First-principles data

amorphous HfO₂ surface with an OH density of 6.7 nm⁻², reaction benzotriazole → C6H4N3* + H* (by N-H scission), slab cell with a surface area of 1.19 nm² by r2SCAN+rVV10 (remark: one patch of a glass that a learned potential made) -> Bader charge on the reacting Hf atom in the transition state 2.73 e, Bader charge on the reacting O atom in the transition state -1.25 e, Bader charge on the reacting H atom in the transition state 0.60 e
W(110), with half a layer of O in threefold hollows (2×1), reaction Hf(NMe2)4 → Hf(NMe2)3* + NMe2* (dissociative adsorption), 1.13 nm² cell by r2SCAN+rVV10 (remark: crowded by its periodic images; the saddle covers only a later part of the step) -> Bader charge on the reacting Hf atom in the transition state 2.50 e, Bader charge on the reacting N atom in the transition state -1.21 e
Ru(0001) (clean surface), reaction HfCpCl3 → Hf(C5H5)Cl2* + Cl* (HfCpCl3 = trichloro(cyclopentadienyl)hafnium) at a full inhibitor layer of (dimethylamino)trimethylsilane (bound by SiMe3(NMe2) → SiC5H14N* + ½ H2; 1.9 per nm²), less one molecule per cell,, slab cell with a surface area of 1.57 nm² by r2SCAN+rVV10 (remark: an unconfirmed saddle) -> Bader charge on the reacting Hf atom in the transition state 1.98 e, Bader charge on the reacting Cl atom in the transition state -0.59 e
hydroxylated (101) surface of α-cristobalite SiO₂, 4.9 OH nm⁻², all single silanols, reaction O-Hf(MeCp)2(OMe)* + H2S → O-Hf(MeCp)2(SH)* + MeOH (co-reactant's ligand exchange; following O-H* + Hf(MeCp)2Me(OMe) → O-Hf(MeCp)2(OMe)* + CH4; the grafted Hf is bonded to one O of the surface), lateral cell area of 1.63 nm² by r2SCAN+rVV10 -> Bader charge on the reacting Hf atom in the transition state 2.38 e, Bader charge on the reacting O atom in the transition state -1.21 e, Bader charge on the reacting S atom in the transition state -0.41 e, Bader charge on the reacting H atom in the transition state 0.41 e